* ZrHfCl8 in P2, No. 3: optB88-vdW cell volume per atom 26.9 Å³/atom
* SnBaF4 in P4/nmm, No. 129: PBE+D3(BJ) cell volume per atom 17.4 Å³/atom
* NiCoPt2Ir4Si8 in Cm, No. 8: LDA cell volume per atom 13.6 Å³/atom
* KRbAl2Ge2O8 in P3: MACE-MPA-0 (machine-learned potential) cell volume per atom 16.4 Å³/atom
* Cr2WNbN2 in P4/nmm, No. 129: PBE cell volume per atom 11.0 Å³/atom
* ScLu2YO6 in R3, No. 146: PBEsol cell volume per atom 14.0 Å³/atom
* TiHfN2 in P2/m, No. 10: PBEsol cell volume per atom 10.4 Å³/atom
* TiZrLaKO6 in I-4, No. 82: r2SCAN cell volume per atom 12.9 Å³/atom
* Hf2Ge3SiN8 in Pm, No. 6: AM05 cell volume per atom 13.5 Å³/atom
* Ga3InO6 in R3, No. 146: PBEsol+D3(BJ) cell volume per atom 10.4 Å³/atom
* PtZrS2Se2 in Pm, No. 6: rev-vdW-DF2 cell volume per atom 21.8 Å³/atom
* Zn5S3Se2 in R3m, No. 160: Stillinger-Weber (force field) cell volume per atom 21.1 Å³/atom